Calculated properties

| compound | space group | functional | result |
|---|---|---|---|
| K₂Li₁₂Te₇ | P3̄ | DFT (r2SCAN) | avg. Bader charge (K) 0.79 e; avg. Bader charge (Li) 0.88 e; avg. Bader charge (Te) -1.74 e |
| Sc2Ru3Sn | P-3m1 | DFT (r2SCAN) | avg. Bader charge (Sc) 1.52 e; avg. Bader charge (Ru) -1.11 e; avg. Bader charge (Sn) 0.28 e |
| Rh2AuBi2 | P4/mbm | DFT (r2SCAN) | avg. Bader charge (Rh) -0.37 e; avg. Bader charge (Au) -0.37 e; avg. Bader charge (Bi) 0.56 e |
| V₄Mn₅Al | P4/mmm | DFT (r2SCAN) | avg. Bader charge (V) 0.57 e; avg. Bader charge (Mn) -0.55 e; avg. Bader charge (Al) 0.47 e |
| Gd3Ga2 | I4/mcm | DFT (r2SCAN) | avg. Bader charge (Gd) 1.23 e; avg. Bader charge (Ga) -1.85 e |
| W₂SeS₃ | Pm | r2SCAN+rVV10 | avg. Bader charge (W) 1.38 e; avg. Bader charge (Se) -0.52 e; avg. Bader charge (S) -0.75 e |
| Ag₂CdGeS₄ | Pna2₁ | DFT (r2SCAN) | avg. Bader charge (Ag) 0.45 e; avg. Bader charge (Cd) 0.96 e; avg. Bader charge (Ge) 1.43 e; avg. Bader charge (S) -0.82 e |
| Mg₃Ga₂Br₈ | C2/m | r2SCAN+rVV10 | avg. Bader charge (Mg) 1.71 e; avg. Bader charge (Ga) 0.71 e; avg. Bader charge (Br) -0.82 e |